ZnO(10-10) (wurtzite, clean surface), surface Zn atom (bonded to 3 O, and to Cl of the adsorbate; 0.1 Å above the adsorbate-free surface's top heavy atom; one of 3 alike) beside reacted MoO2Cl2 (split into ClMoO2 (on O and Zn) and Cl (on Zn)), adsorbate coverage of 0.75 per nm² / HSE06 ΔSCF on r²SCAN+rVV10 geometries (remark: its lab check passed, but had no case like this; its calibration, in a metal, may not carry over; other products may be lower) / binding energy Eb of the zinc 2p3/2 level with respect to the vacuum level of the surface without adsorbates (calibrated to one measured line) 1026.79 eV
bare zinc-blende ZnS(110), surface Zn atom (bonded to 3 S, and to O of the adsorbate; 2.0 Å below the adsorbate-free surface's top heavy atom) beside reacted O3 (split into 3 × O (on S and Zn)), adsorbate coverage of 0.82 per nm² / r²SCAN ΔSCF on r²SCAN+rVV10 geometries (remark: its lab check passed, but had no case like this; its calibration, in a metal, may not carry over; other products may be lower) / binding energy Eb of the zinc 2p3/2 level with respect to the vacuum level of the surface without adsorbates (calibrated to one measured line) 1027.41 eV